triclinic C2H8ClN5O in P-1, -1.5% uniaxial strain parallel to [001]
functional: r2SCAN+D3(BJ)
remark: doubtful
hole effective mass mh* harmonically averaged over directions: 3.923 m_e

fergusonite gadolinium orthoniobate, -2% uniaxial strain parallel to [010]
functional: DFT (r2SCAN)
hole effective mass mh* harmonically averaged over directions: 1.677 m_e
largest on-site spin moment: 6.934 Bohr magnetons
energy relative to the unstrained structure: 3.023 meV/atom
uniaxial stress (tension positive): -3.867 GPa

tetragonal ZnSn3O4 in P4mm
functional: r2SCAN+rVV10
hole effective mass mh* harmonically averaged over directions: 1.200 m_e

BeSe in P63/mmc, at 2 GPa
functional: GLLB-SC
hole effective mass mh* harmonically averaged over directions: 0.401 m_e

trigonal HfZr2Se6 in P-31c, +2% (0001) biaxial strain
functional: rev-vdW-DF2
remark: doubtful: the gap is so narrow that the bands may be inverted
hole effective mass mh* harmonically averaged over directions: 0.436 m_e

monoclinic K4InBrCl4 in Cm, -2.4% (001) biaxial strain
functional: DFT-PBEsol
hole effective mass mh* harmonically averaged over directions: 0.764 m_e
energy relative to the unstrained structure: 4.911 meV/atom
direction-averaged in-plane stress σip (positive for tension): -0.925 GPa

trigonal LaBiCu2O4 in P-3m1
functional: DFT (LDA)
hole effective mass mh* harmonically averaged over directions: 2.158 m_e

tetragonal CuCdHgGaSe4 in I-4
functional: DFT (r2SCAN)
remark: doubtful: the gap is so narrow that the bands may be inverted
hole effective mass mh* harmonically averaged over directions: 0.099 m_e